First-principles data

Q: What does DFT-LDA give for Pd5CoCu4Bi2 (space group Cm)?
A: The electronic DOS in a window of about ±0.4 eV centered on the Fermi energy is 0.691 states/eV per atom, the spin polarisation near the Fermi level is -42.85 % and the maximum spin magnetic moment on a single atom is 1.753 μB.

Task: estimate the N12 result for Ba2ZrGeO6 (space group #139).
Answer: volume 12.9 A^3/atom

Q: What does r2SCAN meta-GGA give for tetragonal rutile tin dioxide?
A: The ρ_calc is 6.869 g/cc, the average nearest-neighbor distance is 2.062 Å, the unit-cell edge length a is 4.766 Å, the length of lattice vector c is 3.208 Å and the minimum distance from Sn to any other atom is 2.062 Å.
When it is measured, the density is 6.99 g/cm³ (cassiterite, pure material) and a = 4.737, c = 3.186 Å (rutile, low temperature).

Q: What does PET-OMat-S (machine-learned potential) give for CoPt2Cu2 (space group #164) (uniaxial [0001] strain of -1.2%)?
A: The volume is 13.4 A^3/atom.

Q: What does mBJ give for BaZnO2 (space group P3121) (-2.4% biaxial strain in the (10-10) plane)?
A: The conduction-band effective mass is 0.46 mₑ.

Task: estimate the r2SCAN meta-GGA result for BaAgIn6 (space group #123).
Answer: electronic DOS in a window of about ±0.2 eV centered on the Fermi energy 0.268 states/eV per atom

Task: estimate the DFT (PBEsol) result for epsilon-bismuth oxide (space group #56) (uniaxial [100] strain of -1%).
Answer: median optical transition energy E_med 5.653 eV, E_strain 0.202 meV per atom and applied uniaxial stress (σ > 0 for tension) -0.227 GPa

Q: What does MS0 give for Hf5Bi4 (space group #87) (-1.6% (001) biaxial strain)?
A: The electronic DOS in a window of about ±0.2 eV centered on the Fermi energy is 1.104 states/eV per atom.